Task: estimate the PBE result for VTiNbO6 in Cm (-1.5% biaxial strain in the (001) plane).
Answer: length of lattice vector a 14.30 angstrom, b 2.976 angstrom, c lattice constant 4.904 angstrom, volumetric mass density 4.583 g/cm^3, average distance from each atom to its closest neighbor 1.944 angstrom and shortest bond length from O to its first coordination sphere 1.867 angstrom

Task: estimate the PBE result for In2GeSiO7 in Cm (+3.6% biaxial strain in the (001) plane, other dimensions held).
Answer: average distance from each atom to its closest neighbor 1.802 angstrom, shortest bond length from Ge to its first coordination sphere 1.761 angstrom and first-shell Ge bond distance (max.) 1.793 angstrom

Task: estimate the optB88-vdW result for Ga2AlPAs2 in I-4m2 (under biaxial strain of +1% in the (001) plane).
Answer: mean atomic volume 23.1 Å³ per atom

Task: estimate the GFN1-xTB (tight binding) result for Ge3C in P-4m2.
Answer: C44 50.12 GPa, Hill-averaged Poisson ratio 0.290, Vickers hardness (empirical model) 7.060 GPa, speed of sound (longitudinal, polycrystalline) 5.500 km s⁻¹, aggregate shear-wave velocity VS 2.993 km s⁻¹ and ΘD (elastic) 377.3 K

Task: estimate the PBEsol result for PdAuSn2 in P-3m1.
Answer: D(E) averaged from about 0.2 eV below to about 0.2 eV above EF 0.344 states/eV per atom and mean magnitude of the group velocity on the Fermi surface 9.722 10⁵ m/s

Q: What does PBE give for LaBiAl2O6 in R3?
A: The volumetric mass density is 7.321 g/cm^3, the average distance from each atom to its closest neighbor is 2.020 angstrom, the length of lattice vector a is 5.428 angstrom, the c lattice constant is 13.28 angstrom and the average distance from the La site to its 6 nearest neighbors is 2.567 angstrom.

Q: What does PET-OMat-S (machine-learned potential) give for LaIrGe3 in I4mm?
A: The enthalpy of formation is -0.72 eV/atom.

Q: What does PBE0@PBE give for cubic HgF2 (at p = 2.5 GPa)?
A: The calculated band gap Eg is 3.73 eV.

Q: What does LDA+SOC give for NbN in Fm-3m (in the ZrN lattice)?
A: The D(E) averaged from about 0.2 eV below to about 0.2 eV above EF is 0.529 states/eV per atom and the mean magnitude of the group velocity on the Fermi surface is 7.673 10⁵ m/s.

Q: What does PBE give for ZrN in P63/mmc (starting prototype: wurtzite) (remark: doubtful: it includes the strain energy of another functional's geometry)?
A: The energy relative to the NiAs-type phase is -196.1 meV per atom.

Q: What does LDA give for ZrSiC2 in R3m?
A: The lowest q = 0 optical phonon frequency ν_opt (minus sign if imaginary) is 133.0 cm^-1.

Q: What does r²SCAN give for Ru3RhAl4 in P4/mmm (P4/mmm-ordered, unlike-pair fraction 33%) (remark: doubtful)?
A: The D(E) averaged from about 0.4 eV below to about 0.4 eV above EF is 0.550 states/eV per atom.

Q: What does r²SCAN give for HfNb4C2N3 in R3m (at p = 16 GPa)?
A: The D(E) averaged from about 0.2 eV below to about 0.2 eV above EF is 0.298 states/eV per atom.

Q: What does PBE+D3(BJ) give for In2SeS in Pm (under biaxial strain of +1.2% in the (001) plane)?
A: The first-shell S bond distance (max.) is 2.566 angstrom and the perpendicular strain ε⊥ along the (001) normal is -0.938 %.

Q: What does PBE give for NiAs-type TiS (+2.25% equibiaxial strain in (0001), other strain components zero) (remark: without LO-TO splitting)?
A: The ω_max(Γ) is 322 cm^-1.

Task: estimate the GLLB-SC result for In2Sn2O7 in Fd-3m.
Answer: calculated band gap Eg 2.12 eV